Computed values

Ga2PAs (space group No. 8) | DFT-PBEsol | calculated energy band gap: 1.0 eV; vs measured: GaP0.5As0.5 (alloy, F-43m): band gap = 2.05 eV